{"formula": "clean Cu(111)", "case": "reaction SiMe2(nBu)(NMe2) → C8H20NSi* + H* (by C-H scission; SiMe2(nBu)(NMe2) = butyl(dimethylamino)dimethylsilane), 1.48 nm² supercell", "xc": "r2SCAN+rVV10", "Bader net atomic charge of the reacting Cu at the saddle point [e]": 0.17, "Bader net atomic charge of the reacting C at the saddle point [e]": -0.97, "Bader net atomic charge of the reacting H at the saddle point [e]": -0.10}